DFT results

r2SCAN+rVV10 predicts that a free-standing θ-Al2O3(001) slab (C2/m) with 6 cation layers (orientation referred to a 11.8 Å × 2.9 Å × 5.6 Å cell, 2×1 periodic cell, after adsorption of 2 HCl per 34 Å² on each face) (remark: not checked against measurements; sensitive to the arrangement of H) has a change in ionisation energy from the bare film (from the bulk band edge, mean of both faces) of -1.85 eV.
HSE06 on r2SCAN+rVV10 geometries gives a vacuum-separated HfO2 (100) slab containing 6 cation planes and constructed from the antipolar orthorhombic structure (space group Pbca) (orientation given for a 10.0 × 5.2 × 5.0 Å bulk cell, each surface carrying 2 adsorbed H2O per 26 Å²) (remark: not checked against measurements; the bare film is only metastable; sensitive to the arrangement of H) a change in ionisation energy from the bare film (from the bulk band edge, mean of both faces) of -0.56 eV.
r2SCAN+rVV10 predicts that a free-standing (101) slab of polar orthorhombic (Pca21) ZrO2 with 8 cation layers (polar c axis, NH2⁻ groups added to the positive face and H⁺ ions to the negative face, 1 of each per 37 Å² surface cell) (remark: not checked against measurements; the bare film is only metastable; sensitive to the arrangement of H) has a change in ionisation energy from the bare film (from the bulk band edge, mean of both faces) of -0.53 eV.